r²SCAN gives the Si<sub>C</sub>–v<sub>C</sub> center in 4H-carborundum (4H polytype, 0 charge state, C1 symmetry) an average distance between the defect Si atom and 4 neighboring Si atoms of 2.189 Å and a total spin magnetic moment of 0 μB. r²SCAN gives Si<sub>i</sub> in elemental silicon-I (+2 charge state, T<sub>d</sub> symmetry) an average Si–Si bond length over 4 bonds to the defect Si in a 64-site supercell with one k-point of 2.455 Å and a total spin magnetic moment of 0 μB.